First-principles data

crystal & symmetry & functional & enthalpy of formation [eV/atom] \\
\hline
BaYSe2F & P4/mmm, No. 123 & BEEF-vdW & -2.63 \\
LiPdP & F-43m, No. 216 & RPA@r2SCAN & -0.44 \\
Ta2Nb3W & Cmmm, No. 65 & PET-OMAD-S (machine-learned potential) & -0.01 \\
MgHgSe2 & C2/m, No. 12 & r2SCAN-L & -0.72 \\
Mg2SeTe & P4/mmm, No. 123 & MS2 & -1.06 \\
MgHg4Se3Te2 & R3m, No. 160 & DFT (r2SCAN) & -0.43 \\
In6P3AsSb2 & P3m1 & DFT (r2SCAN) & -0.28 \\
In3Al4P4Sb3 & R3m & PET-OMat-S (machine-learned potential) & -0.21 \\
KCuS & P-6m2, No. 187 & DFT-PBEsol & -0.72 \\
CsRbSrS2O8 & R3m, No. 160 & r2SCAN+D3(BJ) & -2.27 \\
SiGe3S8 & I-42m & rVV10 & -0.48 \\
Li2Ga2Se3S & C2, No. 5 & SevenNet-l3i5+D3(BJ) (machine-learned potential) & -0.96 \\